First-principles data

At the GGA-PBEsol level, an interstitial H atom in AlSb (F4̄3m) (charge +1) (remark: rough, as an atom is too loosely held to be harmonic) shows a smallest eigenvalue of the on-site force-constant matrix of H of 0.2 eV/Å², an intermediate principal value of the onsite force-constant tensor Φ_ii of the hydrogen atom of 0.3 eV/Å² and an on-site force constant of H along the stiffest direction of 11.5 eV/Å².